Calculated properties

amorphous Si3N4 with 4.3 NH2 and 4.3 NH per nm², reaction WF6 → WF5* + F* (opening one of the surface's Si-N bonds), 1.16 nm² cell
functional: r2SCAN+rVV10
remark: not checked against measurements; its edge-sharing tetrahedra may be unusually reactive; one patch of a glass that a learned potential made; the slab has a lower form
adsorbed-product state energy with respect to the isolated reactants: -1.63 eV

reaction MoCp2* → Mo(Cp)* + (Cp)* on Mo(111)
functional: RPBE//rev-vdW-DF2
remark: this method puts whole depositions too far uphill
surface reaction energy ΔE, each adsorbate in its own cell: -1.24 eV

scission of surface-bound CCHCHCCCO into surface-bound CCHCHCC and CO on Ir(211)
functional: RPBE//rev-vdW-DF2
remark: not checked against measurements
surface reaction energy ΔE, each adsorbate in its own cell: -1.74 eV

hydroxylated monoclinic HfO2(-111), with 2.3 terminal OH and 2.3 bridging OH per nm², reaction O-H* + AlCl3 → O-AlCl2* + HCl (first ligand exchange), slab area 1.31 nm² per cell
functional: rev-vdW-DF2//r2SCAN+rVV10
remark: not checked against measurements
reaction energy ΔE at the best site sampled, with reactants and products at infinite separation: -1.96 eV

Ru(0001) with 6.0 Cl per nm² on its terrace, etch step *RuCl3 + *Cl → RuCl4(g) (the Ru is an adatom, and takes Cl from the terrace), 1.01 nm² cell
functional: rev-vdW-DF2//r2SCAN+rVV10
remark: not checked against measurements; a structure isn't fully relaxed; the open-shell product is less sure
energy of reaction with the products at infinite separation: 4.50 eV
product desorption energy: 4.91 eV

reaction Al(Me-amd)Cl2* → Al(Me-amd)Cl* + Cl* on Al-terminated θ-CuAl2(001), Me-amd: N,N'-dimethylacetamidinate
functional: r2SCAN+rVV10//rev-vdW-DF2
remark: this method puts whole depositions too far uphill
surface reaction energy ΔE, each adsorbate in its own cell: 0.12 eV

the reaction RhCp(CO)* → Rh(CO)* + (Cp)* on Rh(111)
functional: optB88-vdW//rev-vdW-DF2
remark: this method puts whole depositions too far uphill
surface reaction energy ΔE, each adsorbate in its own cell: -0.09 eV

amorphous SiO2 with 4.1 OH per nm², reaction O-H* + HfCp2Cl2 → O-Hf(C5H5)2Cl* + HCl (HfCp2Cl2 = dichlorobis(cyclopentadienyl)hafnium) at a full inhibitor layer of acetic acid (bound by AcOH + OH* → C2H3O2* + H2O; 3.4 per nm²), less one molecule per cell,, 1.45 nm² cell
functional: HSE06-D3(BJ)//r2SCAN+rVV10
remark: not checked against measurements; one patch of a glass that a learned potential made; the separated products may be too high; the slab has a lower form
reaction energy from the separated reactants to the separated products: -0.16 eV